DFT results

Calculations on Hf1 Mg1 Sb1 (P4/nmm, tetragonal) with MS-B86bl yield a mean density of states in a window of roughly ±0.2 eV centred on E_F of 0.305 states/eV per atom.
With r²SCAN, we obtain for Au1 La1 Si2 (R-3m, rhombohedral) (with the lattice vectors of LaRhSi2) a mean density of states in a window of roughly ±0.2 eV centred on E_F of 0.141 states/eV per atom, an isotropically averaged Drude plasma energy of 2.212 eV, an ω_p (basal plane) of 2.376 eV, a Drude plasma energy ħω_p along the c axis of 1.838 eV, a product of resistivity and electron mean free path, averaged over directions of 62.57 10⁻¹⁶ Ω m² and a basal-plane resistivity scaling figure of merit (ρ_0λ) of 54.42 10⁻¹⁶ Ω m².
With AM05, we obtain for YCu2Ge2 (I4/mmm) a mean density of states in a window of roughly ±0.2 eV centred on E_F of 0.226 states/eV per atom.
Calculations on Ag1 Ga1 Pt2 (I4/mmm, tetragonal) with WC yield a mean density of states in a window of roughly ±0.2 eV centred on E_F of 0.262 states/eV per atom, a mean carrier speed at the Fermi energy of 9.639 10⁵ m/s, an isotropically averaged Drude plasma energy of 6.827 eV, an ω_p (basal plane) of 6.057 eV, a Drude plasma energy ħω_p along the c axis of 8.153 eV and a product of resistivity and electron mean free path, averaged over directions of 11.08 10⁻¹⁶ Ω m².